First-principles data

bct C (I4/mmm) / HSE06 hybrid DFT / calculated widest gap near the Fermi level: 3.473 eV / calculated gap between filled and empty levels: 3.473 eV; vs experiment: C (diamond, Fd-3m): band gap 5.45 eV
rhombohedral BiFeO3 (R3c), Pb atom occupying a Fe lattice site, substituted fraction x = 1/6 / r2SCAN meta-GGA / net spin moment of the cell: 4 μB / largest spin moment on one atom: 3.968 μB
Ga2AlSb3 (Imm2), (100) surface, 4.3 Å film / rVV10 / ionization energy: 4.97 eV
ordered PtSi0.25Ge0.75 (Pm) / GGA-PBE (remark: doubtful: it includes the strain energy of another functional's geometry) / energy of formation: -0.45 eV/atom
Ge5SiN8 (I-4) / TPSS / calculated widest gap near the Fermi level: 2.011 eV / calculated gap between filled and empty levels: 2.011 eV
LaFeO3 (Pm-3m) / GGA-PBEsol / density of states within about 0.4 eV of the Fermi level: 0.491 states/eV per atom / spin polarisation near the Fermi level: -62.05 % / largest spin moment on one atom: 2.424 μB; vs experiment: LaFeO3 (Pnma): ordered moment 4.6 μB (for Fe)
EuSnN2 (P3m1) / PET-OMat-S (machine-learned potential) / lowest optical phonon at the zone centre (negative if imaginary): 76.96 cm⁻¹
YScSiO5 (C2), F substituting for O (site 3 of 10), 1 in 20 / r2SCAN+D3(BJ) (remark: doubtful: it includes the strain energy of another functional's geometry) / substitution energy: 2.29 eV
RuNiAl4 (R-3m), (11-20) surface, d_slab = 8.1 Å / DFT-LDA (remark: doubtful: it includes the strain energy of another functional's geometry) / surface energy: 1.64 J/m2
PdNi (C2/m), (100) surface, 8.7 Å film / GGA-PBE / mean distance to the nearest neighbour: 2.535 Å / distance between the film's outermost nuclei: 6.662 Å / shortest distance between two atoms: 2.461 Å
ordered ZnS0.5Se0.5 (P-4m2), neutral antisite Se on the S sublattice, -0.8% biaxial (001) strain, 32-atom supercell, elemental reference states / GGA-PBEsol / defect formation energy: 0.31 eV
PbGeAs2 (Cm), sheet, 1 layer / r2SCAN meta-GGA (remark: doubtful) / electron affinity: 4.28 eV
CuSi2P3 (P3m1), (11-20) surface, 5.6 Å film / GGA-PBE / mean distance to the nearest neighbour: 2.234 Å / distance between the film's outermost nuclei: 4.454 Å / shortest distance between two atoms: 2.141 Å
HfTi2N3 (P-3m1) / GGA-PBE / energy of formation: -1.72 eV/atom
Na2HF (P4/mmm), (110) surface, d_slab = 7.0 Å / HSE06@PBE / ionization energy: 5.30 eV
SnSiO4 (Pc), neutral Sn vacancy, 24-atom cell / PBE+D3 / net spin moment of the cell: 2 μB / largest spin moment on one atom: 0.561 μB
ordered MoS0.5Se1.5 (P2/m) / PBE+D3(BJ) / energy of formation: -0.76 eV/atom
Tl3AsSe2S (Cm) / GGA-PBEsol / volume: 27.1 Å³/atom
KHg2, slab cut parallel to the (110) plane, approx. thickness 11 Å, In instead of the outermost Hg / r2SCAN meta-GGA / calculated band gap: 0.00 eV
Na2S (Pnma), (001) surface, 12.5 Å film / GGA-PBEsol / calculated smallest direct gap: 1.929 eV
Rb2CdI2Cl2 (I4/mmm) / PET-MAD-S 1.6 (machine-learned potential) / elastic constant C44: 3.78 GPa / highest zone-centre vibration of the computed cell: 209.9 cm⁻¹ / Poisson's ratio (Hill average): 0.309 / longitudinal speed of sound in a polycrystal: 2.623 km/s / transverse speed of sound in a polycrystal: 1.380 km/s / elastic Debye temperature: 138.8 K
CrCl3, sheet / RPBE / largest spin moment on one atom: 2.913 μB
Se3S (Im-3m) / DFT-LDA (remark: doubtful: the cell and its end members may not have kept one structure) / energy of mixing from S and Se in the Pm-3m structure: 14.82 meV/atom
zinc-blende GeC (F-43m) / r2SCAN meta-GGA / lattice constant a: 4.571 Å